SiMe3Cl adsorbed on amorphous InGaZnO4 with 6.9 OH per nm², coverage 0.86 per nm², intact by rev-vdW-DF2//r2SCAN+rVV10 (remark: not checked against measurements; partly dissociated, with a bond stretched by over 18%; one small patch, and a learned potential made the glass; the surface is metastable, as it has a lower form; at best metastable, as a reacted form is lower in r2SCAN+rVV10) -> adsorption energy, negative when adsorption is favourable -0.59 eV
I2 adsorbed on the Si-terminated TaSi2(10-12) surface by RPBE//rev-vdW-DF2 (remark: the same calculation in rev-vdW-DF2 missed its lab check) -> surface binding energy of the adsorbate, Eb (negative if bound) -0.29 eV, formation energy relative to HI(g) and H2(g) -0.22 eV
acetic acid adsorbed on Si(100)-(2×1), with one H on each dimer atom, coverage 0.85 × 10¹⁴ cm⁻², molecular state by RPA+rSE@PBEsol//r2SCAN+rVV10 (remark: not checked against measurements; at best metastable, as a reacted form is lower in r2SCAN+rVV10) -> adsorption energy, negative when adsorption is favourable -0.38 eV
HfI4 adsorbed on the α-cristobalite SiO2 (101) surface with 2.4 OSiMe3 nm⁻² and 2.4 OH nm⁻², coverage 0.61 × 10¹⁴ cm⁻², molecular state by rev-vdW-DF2//r2SCAN+rVV10 (remark: not checked against measurements; distant slab atoms move, so it may depend on the cell's size; one of several forms of this termination) -> adsorption energy, negative when adsorption is favourable -0.46 eV
HBr on a free-standing graphene monolayer, coverage 0.77 × 10¹⁴ cm⁻², molecular state by RPBE-D3//r2SCAN+rVV10 (remark: not checked against measurements) -> adsorption energy, negative when adsorption is favourable -0.19 eV
NO adsorbed on the Ni(111) surface by RPBE//rev-vdW-DF2 (remark: the same calculation in rev-vdW-DF2 missed its lab check) -> surface binding energy of the adsorbate, Eb (negative if bound) -1.96 eV, E_form (ref. NH3(g), H2O(g), H2(g)) 2.13 eV
HCOOH adsorbed on Ir(111) with an F precoverage of 11.6 nm⁻², surface cell area 1.03 nm² by optB88-vdW//rev-vdW-DF2 (remark: the same calculation in rev-vdW-DF2 missed its lab check on clean surfaces) -> surface binding energy of the adsorbate, Eb (negative if bound) -1.80 eV, weakening of adsorption relative to the clean surface (positive if weaker) -1.04 eV
atomic Cl adsorbed on Al/Sc-terminated Al3Sc(111) by rev-vdW-DF2 (remark: this method missed its lab check) -> surface binding energy of the adsorbate, Eb (negative if bound) -4.02 eV, formation energy relative to HCl(g) and H2(g) -1.74 eV
1,3-dimethylimidazol-2-ylidene adsorbed on β-Si3N4(0001) with 6.0 F and 6.0 NH per nm², coverage 0.67 × 10¹⁴ cm⁻², molecular state by RPBE-D3//r2SCAN+rVV10 (remark: not checked against measurements) -> adsorption energy, negative when adsorption is favourable -0.54 eV
tricarbonyl(2,3-dimethylbutadiene)ruthenium adsorbed on amorphous HfO2 with 6.7 OH per nm², coverage 0.84 × 10¹⁴ cm⁻², molecular state by r2SCAN+rVV10 (remark: not checked against measurements; one small patch, and a learned potential made the glass) -> adsorption energy, negative when adsorption is favourable -1.09 eV
SiH3OC(CH3)(CHC(CH3)(O)) adsorbed on the Mo(110) surface by RPBE//rev-vdW-DF2 (remark: the same calculation in rev-vdW-DF2 missed its lab check; a lower, chelated state may have been missed; some starts fell apart, so it may be short-lived) -> surface binding energy of the adsorbate, Eb (negative if bound) -2.34 eV, E_f (vs. CH4(g), H2O(g), SiH4(g), H2(g)) 3.87 eV
EtNH2 adsorbed on a free monolayer of MoS2, coverage 0.72 × 10¹⁴ cm⁻², molecular state by HSE06-D3//r2SCAN+rVV10 (remark: not checked against measurements) -> adsorption energy, negative when adsorption is favourable -0.40 eV